{"formula": "amorphous InGaZnO4 surface model (OH coverage = 6.9 nm⁻²)", "case": "band of the symmetric Si-H stretch of SiH2 bonded to two O (one mode per cell) at the reacting site after the step O-SiH3* + H2O → O-SiH2(OH)* + H2 (earlier: SiH3(NiPr2) binds at O-H and loses NiPr2 as HNiPr2), lateral cell size 1.2 nm²", "xc": "PBEsol", "remark": "not checked against measurements; one small patch, and a learned potential made the glass; the product may have lower forms; rough, from few k-points", "infrared intensity per cell, sum of the two in-plane polarizations [km/mol]": 360}